| Formula | Space group | Case | Functional | Remark | Result |
|---|---|---|---|---|---|
| Zn$_{4}$S$_{2}$SeTe | P3m1 | P3m1 ordering, 40% unlike pairs | r2SCAN meta-GGA | doubtful: it includes the strain energy of another functional's geometry | E$_{rel}$ (reference: P3m1 ordering, 20% unlike pairs) 0.975 meV per atom |
| WTiO$_{4}$ | Pmmm | (100) in-plane biaxial strain of -1.5% | vdW-DF2 | - | cell volume per atom 11 A^3/atom |